Calculated properties

Within HSE06 on r²SCAN geometries, an O atom (bonded to 1 In and 2 Ga; 3.85 Å from the defect) at interstitial H (charge +1; as a hydroxyl; nearest metals In at 2.5 Å, In at 2.7 Å, Ga at 2.7 Å, Ga at 2.9 Å and In at 3.1 Å) in amorphous InGaZnO4 (remark: such values missed their lab check; a learned potential made the glass) is found to have an oxygen-17 quadrupolar coupling C_Q of 5.01 MHz.